Q: What does r²SCAN molecular dynamics give for the recoil ejection of HfCl from the surface of reconstructed, initially unterminated m-HfO<sub>2</sub>(001) with 2 Cl substituting for each O (2.8 per nm²) (12.06 eV kick of the HfCl group as a whole away from the surface along its normal, attached through 3 Hf-O and 1 Hf-Cl bonds, Hf 2.27 Å below the topmost atom, 1.06 nm² cell at 0 K, one trajectory, fragment = kicked atoms with any co-departing ligands, minus dropped ones) (remark: may be off, as the trajectory didn't conserve energy well)?
A: The Δz of the departing fragment at 238 fs is 3.50 Å.

Task: estimate the r²SCAN molecular dynamics result for the recoil ejection of InF from the surface of initially bare amorphous InGaZnO<sub>4</sub>, with O replaced by 2 F at 7.7 per nm² (kick along the outward normal to the group InF as a whole with ligands that it shared with its neighbours, which has 2 In-O, 3 In-F and 1 F-Zn bonds to the surface and whose In lies 1.78 Å below the highest atom, 1.16 nm² cell at 0 K, one trajectory after a recoil of 9.486 eV, the departing fragment being the kicked atoms with any ligands that hung on them, less any that have broken away) (remark: may be off, as the trajectory didn't conserve energy well; a learned potential made the glass).
Answer: Δz of the departing fragment at 15.22 fs 0.55 Å, Δz of the departing fragment at 31.8 fs 1.08 Å, Δz of the departing fragment at 48.55 fs 1.55 Å, Δz of the departing fragment at 66.69 fs 2.01 Å, Δz of the departing fragment at 90.94 fs 2.52 Å and Δz of the departing fragment at 121.6 fs 3.01 Å